First-principles data

1T-niobium diselenide by rev-vdW-DF2 => mean density of states in a window of roughly ±0.2 eV centred on E$_F$ 0.595 states/eV per atom, average Fermi velocity 4.698 10⁵ m/s
gamma′-AlPt$_3$, on the lattice of FePt3 by LDA => mean density of states in a window of roughly ±0.2 eV centred on E$_F$ 0.616 states/eV per atom, average Fermi velocity 4.020 10⁵ m/s
IrNi$_2$Cu$_2$Al$_5$ [Cm, monoclinic], +2% biaxial strain in the (001) plane, other dimensions held by PBE => mean density of states in a window of roughly ±0.2 eV centred on E$_F$ 0.377 states/eV per atom, total energy per atom referenced to zero strain 10.56 meV atom⁻¹, half-trace of the in-plane stress tensor (compression negative) 5.870 GPa
Cu3Au-type MnNi$_3$ by PBE => mean density of states in a window of roughly ±0.2 eV centred on E$_F$ 1.008 states/eV per atom, DOS spin polarization near E$_F$ 0.69 %, maximum local spin moment 3.241 μ_B [experimental value: ordered moment 3.18 μB (powder, for Mn, ordered, W = 0.905, neutron diffraction)]
AlAgCu$_2$ [P2/m, monoclinic] by PBE => mean density of states in a window of roughly ±0.2 eV centred on E$_F$ 0.294 states/eV per atom, average Fermi velocity 9.023 10⁵ m/s
Nb$_3$Zn [Pmm2, orthorhombic] by PBE => mean density of states in a window of roughly ±0.2 eV centred on E$_F$ 0.948 states/eV per atom
InNaO [P4/mmm, tetragonal] by PBEsol+SOC => mean density of states in a window of roughly ±0.2 eV centred on E$_F$ 0.224 states/eV per atom
body-centered cubic molybdenum, -1.2% uniaxial strain along [111] by PBE => mean density of states in a window of roughly ±0.2 eV centred on E$_F$ 0.622 states/eV per atom, average Fermi velocity 7.873 10⁵ m/s, total energy per atom referenced to zero strain 2.100 meV atom⁻¹, σ (uniaxial, tension positive) -3.549 GPa
HfSnS$_2$Se$_2$, nanosheet, -1.6% biaxial strain in its plane by PBE => mean density of states in a window of roughly ±0.2 eV centred on E$_F$ 0.146 states/eV per atom, total energy per atom referenced to zero strain 5.174 meV atom⁻¹, average in-plane stress σ$_{2D}$ (+ tensile, − compressive) -1.269 N/m
MnCdZn$_2$O$_4$ [P3m1, trigonal] by PBE => mean density of states in a window of roughly ±0.2 eV centred on E$_F$ 0.102 states/eV per atom, DOS spin polarization near E$_F$ 67.07 %, maximum local spin moment 4.293 μ_B
rock-salt zirconium nitride [Fm-3m, cubic], +1% uniaxial strain along [111] by rSCAN => mean density of states in a window of roughly ±0.2 eV centred on E$_F$ 0.315 states/eV per atom, average Fermi velocity 10.62 10⁵ m/s
Ca$_2$In$_3$As$_3$ [P4mm, tetragonal] by r²SCAN => mean density of states in a window of roughly ±0.2 eV centred on E$_F$ 0.291 states/eV per atom
ordered Ta$_{0.8}$Nb$_{0.2}$N [P-6m2, hexagonal] by PBEsol => mean density of states in a window of roughly ±0.2 eV centred on E$_F$ 0.041 states/eV per atom, arithmetic mean of the Voigt and Reuss shear moduli 253.3 GPa, Young's modulus (Voigt–Reuss–Hill average) 615.1 GPa, elastic tensor component C$_{11}$ 664.4 GPa, elastic tensor component C$_{12}$ 212.6 GPa, elastic tensor component C$_{13}$ 158.5 GPa
Sb2S2Te [I4/mmm] by TPSS (remark: doubtful) => mean density of states in a window of roughly ±0.2 eV centred on E$_F$ 0.133 states/eV per atom
Ti3VC2N2 [R3m], -1.5% biaxial strain in the (0001) plane by PBE => mean density of states in a window of roughly ±0.2 eV centred on E$_F$ 0.395 states/eV per atom
RhPt [P-6m2, hexagonal], at 8 GPa by TPSS => mean density of states in a window of roughly ±0.2 eV centred on E$_F$ 1.921 states/eV per atom, average Fermi velocity 3.324 10⁵ m/s
CaPd$_2$As$_2$ [I4/mmm, tetragonal], -3% biaxial strain in the (001) plane by r²SCAN => mean density of states in a window of roughly ±0.2 eV centred on E$_F$ 0.407 states/eV per atom, half-trace of the in-plane stress tensor (compression negative) -3.782 GPa
Zr$_2$VCN$_2$ [P3m1, trigonal] by PBE => mean density of states in a window of roughly ±0.2 eV centred on E$_F$ 0.414 states/eV per atom, orientationally averaged unscreened plasma frequency 4.165 eV, in-plane Drude plasma frequency 4.392 eV, c-axis Drude plasma frequency 3.670 eV, ⟨ρλ⟩ (orientational average) 12.59 10⁻¹⁶ Ω m², basal-plane ρλ 10.99 10⁻¹⁶ Ω m²
Ge$_5$C$_3$ [P3m1, trigonal], at 8 GPa by PBEsol => mean density of states in a window of roughly ±0.2 eV centred on E$_F$ 0.351 states/eV per atom
LiCuIn2 [F-43m] by revPBE => mean density of states in a window of roughly ±0.2 eV centred on E$_F$ 0.292 states/eV per atom
rock-salt hafnium carbide [Fm-3m, cubic], -0.5% biaxial strain in the (110) plane by PBEsol => mean density of states in a window of roughly ±0.2 eV centred on E$_F$ 0.144 states/eV per atom, total energy per atom referenced to zero strain 1.074 meV atom⁻¹, half-trace of the in-plane stress tensor (compression negative) -2.842 GPa
niobium ditelluride [P6$_3$/mmc, hexagonal] by LDA => mean density of states in a window of roughly ±0.2 eV centred on E$_F$ 0.810 states/eV per atom
SrRu$_2$As$_2$ [I4/mmm, tetragonal] by PBEsol => mean density of states in a window of roughly ±0.2 eV centred on E$_F$ 0.342 states/eV per atom, orientationally averaged unscreened plasma frequency 3.469 eV, in-plane Drude plasma frequency 3.212 eV, c-axis Drude plasma frequency 3.934 eV, ⟨ρλ⟩ (orientational average) 21.79 10⁻¹⁶ Ω m², basal-plane ρλ 24.50 10⁻¹⁶ Ω m²
BaPd$_2$P$_2$ [P4/mmm, tetragonal], on the lattice of BaPd2As2 by r²SCAN => mean density of states in a window of roughly ±0.2 eV centred on E$_F$ 0.204 states/eV per atom